Computed values

GGA-PBE run on FeCoPtNi in P4mm (remark: doubtful: it includes the strain energy of another functional's geometry) finished: heat of formation = -0.02 eV/atom
GGA-PBE run on WMoSi4 in Cmmm (remark: doubtful: it includes the strain energy of another functional's geometry) finished: heat of formation = -0.42 eV/atom
rev-vdW-DF2 run on SnPt3S2Se6 in P2/m, sheet, 1 layer (remark: doubtful: it includes the strain energy of another functional's geometry) finished: heat of formation = -0.30 eV/atom
GGA-PBE run on AgNa5Li2O4 in C2/m finished: heat of formation = -1.09 eV/atom